| compound | space group | system | theory | remark | result |
|---|---|---|---|---|---|
| gaseous CoCp(CO)(thf) | - | thf: tetrahydrofuran | ωB97M(2)//PBE0-D3(BJ) | a ground state's spin is unsure | energy of the broken-symmetry singlet relative to the triplet -60.5 kJ/mol |
| Ir(111), with a quarter layer of O in fcc hollows (2×2) | - | surface O atom (bonded to H, and to Si of the adsorbate; 1.7 Å above the adsorbate-free surface's top heavy atom) beside reacted SiH3(NiPr2) (split into C6H14NSi (on Ir and O), 2 × H (on Ir) and OH (with O from the slab, with no bond to the surface)), coverage 0.98 per nm² | r2SCAN on r2SCAN+rVV10 geometries | other products may be lower | Bader charge of O (ground state) -1.45 e; Bader charge of O (with the core hole, counting its charge) -0.93 e |
| SiC | P63mc | P on C's site at the double Shockley stacking fault (6,2) on (0001), 4H polytype, Zhdanov numbers counted towards the Si face, charge +1 | r2SCAN (VASP) | not checked against measurements; uncertain by about 0.01 eV from the potential step across the fault | segregation energy (on the site nearest the fault plane, negative if bound, from the bulk's cubic site, from the side of the polar fault on which the guest's energy is lower) 0.171 eV; segregation energy (on the lowest site near the fault, negative if bound, from the bulk's cubic site, from the side of the polar fault on which the guest's energy is lower) 0.011 eV |
| H3O⁺-assisted Si–O bond scission of SiH3-OH by aqueous HF | - | 3 further explicit waters, etchant at 1 mol/L, its parts already together, associative path | DLPNO-CCSD(T)/CBS//B3LYP-D4 plus ωB97M-V/SMD solvation | this method missed its lab check | Gibbs energy of the reactant complex relative to the separated reactants (25 °C) 20.7 kJ/mol; Gibbs energy of the first transition state relative to the separated reactants (Si-F forms and 3 H transfers, 25 °C) 51.7 kJ/mol; Gibbs energy of the intermediate relative to the separated reactants (adduct, 25 °C) 3.8 kJ/mol; Gibbs energy of the second transition state relative to the separated reactants (Si-O breaks and H transfer, 25 °C) 7.4 kJ/mol; Gibbs energy of the product complex relative to the separated reactants (25 °C) -2.4 kJ/mol |
| an isolated pair of neutral Hg and Pb atoms | - | lowest electronic state found, classical scattering by the repulsive part of the potential, by centre-of-mass energy | scalar-relativistic MP2 | not checked against measurements | momentum-transfer cross section (at 100 eV) 6.30 Å²; momentum-transfer cross section (at 300 eV) 4.22 Å² |
| aqueous oxidation of the Si-Si bond of Si(SiH3)2(OH)-SiH3 (a cluster model of silicon) by H2O2 with H3O⁺ | - | 3 further explicit waters, etchant at 1 mol/L, its parts already together, one-step oxidation | ωB97M-V/C-PCM//B3LYP-D4 | this method missed its lab check | Gibbs energy of the reactant complex relative to the separated reactants (25 °C) 13.5 kJ/mol; Gibbs energy of the transition state relative to the separated reactants (2 Si-O bonds form, Si-Si breaks, O-O breaks and 3 H transfers, 25 °C) 112.1 kJ/mol; Gibbs energy of the product complex relative to the separated reactants (25 °C) -521.0 kJ/mol |
| clean RuAl(110) | - | surface Ru atom (bonded to 6 Al and 4 Ru, and to Br of the adsorbate; 0.1 Å above the adsorbate-free surface's top heavy atom) beside intact adsorbed HBr, coverage 1.00 per nm² | r2SCAN+rVV10 | at best metastable, as a reacted form is lower | shortest bond length Ru-Al 2.58 Å; longest bond length Ru-Al 2.64 Å; shortest bond length Ru-Ru 3.01 Å; longest bond length Ru-Ru 3.04 Å; bond length Ru-Br (to the adsorbate) 2.63 Å |
| solid Al2(C7H16NO2)2(Me)4 (C7H16NO2 has SMILES COCCNCC(C)(C)[O-]) | - | molecular crystal, space group P-1, 2 formula units per primitive cell | rev-vdW-DF2 | - | shortest intermolecular Al-C contact 4.39 Å |
| gaseous HfCl4(CO)⁻ | - | doublet, anion of: carbonyltetrachlorohafnium | ωB97X-D3(BJ) | - | largest Cl-Hf-Cl angle 160 degrees |
| monoclinic zirconium dioxide | - | nitrogen substitutional on oxygen (N_O), on the 4e site with 3 Zr + 1 O neighbours at a mean 2.21 Å | DD-RSH-CAM | a further charge may be stable; the carriers may be the host's own; a charge may not be stable; this method missed its lab check | highest stable charge 5 e |
| MoSi2(110) surface step SiCl2F(a) → SiCl2(a) + F(a) (tetragonal phase, Mo/Si-terminated) | - | - | optB88-vdW//rev-vdW-DF2 | not checked against measurements | reaction energy (each species adsorbed separately) 0.67 eV |
| silanol-terminated SiO2 (α-cristobalite, (101) face) with 4.9 single ≡Si–OH sites per nm² | - | C atom (in C4H12N, which has no bond to the surface; bonded to 3 H and C; one of 2 alike) of reacted HNEt2 (turned into C4H12N (with H from the slab, with no bond to the surface)), coverage 0.61 per nm² | r2SCAN ΔSCF on r2SCAN+rVV10 geometries | not checked against measurements; other products may be lower | core-level C 1s binding-energy shift (relative to C bonded to 3 H and C in gaseous HNEt2) 0.37 eV; initial-state part of the C 1s shift (relative to C bonded to 3 H and C in gaseous HNEt2) 1.07 eV; final-state (screening) part of the C 1s shift (relative to C bonded to 3 H and C in gaseous HNEt2) -0.70 eV |